Crystal	System	Functional	Remark	Result
slab model of the antipolar orthorhombic Pbca Hf₀.₅Zr₀.₅O₂ (100) surface (free-standing, 6 cation layers)	indexed on a 10.0 × 5.2 × 5.1 Å cell, Hf and Zr in alternate planes, with 1 × (3 O replaced by 2 N) on each face per 27 Å² cell	r²SCAN+rVV10	not checked against measurements	mean QTAIM charge of the cations in cation plane 1 from the surface with the higher vacuum level 2.45 e; mean QTAIM charge of the cations in cation plane 2 from the surface with the higher vacuum level 2.57 e; mean QTAIM charge of the cations in cation plane 3 from the surface with the higher vacuum level 2.67 e; mean QTAIM charge of the cations in cation plane 4 from the surface with the higher vacuum level 2.67 e; mean QTAIM charge of the cations in cation plane 5 from the surface with the higher vacuum level 2.58 e; mean QTAIM charge of the cations in cation plane 6 from the surface with the higher vacuum level 2.39 e
acid-promoted Si-C bond cleavage of SiF₃-C₆H₅ by H₃O⁺ in aqueous solution, a cluster model for as-deposited and plasma-treated low-k dielectrics	3 added explicit waters, c(etchant) = 1 mol/L, along the associative path	ωB97M-V/SMD//B3LYP-D4	this method missed its lab check; probably too high, as the hydronium must stay beside the bond	gas-phase electronic contribution to the activation free energy at 25 °C 125.0 kJ/mol; implicit solvation contribution to the free energy barrier at 25 °C -37.3 kJ/mol; zero-point correction to the Gibbs free energy barrier at 25 °C -0.9 kJ/mol; thermal enthalpy term in the activation free energy at 25 °C -5.7 kJ/mol; entropic component of the activation free energy (−TΔS, 25 °C) 66.8 kJ/mol
indium gallium oxide (amorphous, 1 In per 2 Ga)	O atom (of a hydroxyl; neighbours Ga at 1.91 Å (which has 4 O), In at 2.29 Å (6 O), In at 2.33 Å (6 O); H at 0.991 Å; 0.99 Å from the defect) at interstitial H (charge +1; as a hydroxyl; nearest metals Ga at 2.4 Å, Ga at 2.5 Å, In at 2.5 Å, Ga at 2.6 Å and In at 2.8 Å), 1 eV broadening, energies calibrated against the measured ZnO peak	r²SCAN with a full core hole	not checked against measurements; a learned potential made the glass	oxygen K-edge photoabsorption cross section at peak 1 of 3 1.03 Mb; O K-edge XANES peak height (absolute cross section, 2nd of 3 peaks) 1.10 Mb; O K-edge XAS peak height (absolute cross section, 3rd of 3 peaks) 1.12 Mb
bilayer of SnSSe (S-Sn-Se from the bottom) on SnSSe (Se-Sn-S from the bottom) in AcB AcB stacking	stacking order: bottom → top, anions: uppercase	HSE06 on r²SCAN+rVV10 geometries	not checked against measurements	calculated band-gap energy 1.66 eV